Compound; Case; Theory; Remark; Mean C–Si bond distance between adsorbate and surface [Å]; Mean fragment charge (Bader) for the largest adsorbed piece of a molecule [e]; Inhibitor-induced change in the dipole moment of the cell, relative to the uninhibited surface, positive if its positive end points away from the surface [e Å]
Si(100)-(2×1), with one H on each dimer atom; full inhibitor layer of 3-hexyne (bound by hexyne + H* → C6H11*), 1.18 nm² cell, 3.4 molecules per nm²; r²SCAN+rVV10; this layer may not form; 1.88; -0.72; 0.62